Computed values

With r2SCAN+rVV10, we obtain for Ba2ZnN2(001) (I4/mmm)/BaSnO3(100) (Pm-3m) a work of separation of 3.25 J/m², a shortest distance across of 2.14 Å and an interface dipole of -2.83 eV.
Calculations on Ti3AlC(100) (Pm-3m)/CoB(110) (Pnma) with r2SCAN+rVV10 yield a work of separation of 4.76 J/m², a shortest distance across of 1.57 Å and a contact potential of -0.892 eV.